Simulation summary

compound & space group & functional & result \\
\hline
orthorhombic TiVW14 & Cmmm & r2SCAN & PDOS(EF) of titanium 3d orbitals per eV per atom of Ti 0.36; PDOS(EF) of vanadium 3d orbitals per eV per atom of V 0.41; PDOS(EF) of tungsten 5d orbitals per eV per atom of W 0.26 \\
tetragonal Zr8Pt3Ag & P4/mmm & r2SCAN & PDOS(EF) of zirconium 4d orbitals per eV per atom of Zr 0.49; PDOS(EF) of platinum 5d orbitals per eV per atom of Pt 0.20; PDOS(EF) of silver 4d orbitals per eV per atom of Ag 0.050 \\
hexagonal PrNiIn & P-62m & r2SCAN & PDOS(EF) of praseodymium 5d orbitals per eV per atom of Pr 1.06; PDOS(EF) of nickel 3d orbitals per eV per atom of Ni 0.65; PDOS(EF) of indium 5s orbitals per eV per atom of In 0.045; PDOS(EF) of indium 5p orbitals per eV per atom of In 0.92 \\
Sc4Ni3Pt2 & C2/m & r2SCAN & PDOS(EF) of scandium 3d orbitals per eV per atom of Sc 0.55; PDOS(EF) of nickel 3d orbitals per eV per atom of Ni 0.45; PDOS(EF) of platinum 5d orbitals per eV per atom of Pt 0.25 \\